Calculated properties

Crystal; Space group; Case; Functional; Result; measured
CoPd4In; Cmmm; -; PET-OMat-S (machine-learned potential); "shear modulus (Hill average) 44.34 GPa; Young's modulus (Hill average) 120.4 GPa; Poisson's ratio (Hill average) 0.358; longitudinal speed of sound in a polycrystal 4.320 km/s; transverse speed of sound in a polycrystal 2.033 km/s; elastic Debye temperature 273.4 K"; -
PbSrBa2S4; P2/m; on the lattice of Ba2SrCaS4; PET-MAD-S 1.6+D3(BJ) (machine-learned potential); bulk modulus 57 GPa; -
MnAl (manganese aluminum); Pm-3m; -; MS1; "density of states within about 0.2 eV of the Fermi level 0.538 states/eV per atom; mean Fermi velocity 5.355 10⁵ m/s; spin polarisation near the Fermi level -31.46 %; largest spin moment on one atom 3.169 μB"; MnAl (τ, P4/mmm): ordered moment = 1.94 μB (for Mn)
SnCd3S2Se2; Pmm2; -; HSE; density of states within about 0.2 eV of the Fermi level 0.081 states/eV per atom; -